Simulation summary

Crystal & Case & Functional & Remark & Shortest bond from adsorbate S to surface Al [Å] & Shortest hydrogen bond (S-H···O, from the adsorbate's H to the acceptor) [Å] & Largest change in S-H bond length on adsorption [Å] \\
\hline
H$_{2}$S on clean α-Al$_{2}$O$_{3}$(0001) & molecularly adsorbed at 0.73 per nm² & r2SCAN+rVV10 & at best metastable, as a reacted form is lower in r2SCAN+rVV10 & 2.44 & 2.04 & 0.032 \\